the reaction Ru(C2H5)(Cp)* → Ru(Cp)* + C2H5* on Ru(10-11); rev-vdW-DF2 (remark: the barrier may be far too high, as the path may not begin at the reactant's lowest pose); r(Ru···C) of the scissile bond in the transition structure: 2.38 angstrom; abs(ν_imag) at the TS, rigid slab: 240 1/cm; Bader charge on the adsorbate in the transition state (net): -0.06 e; E_ZPE(TS) − E_ZPE(IS): 0.04 eV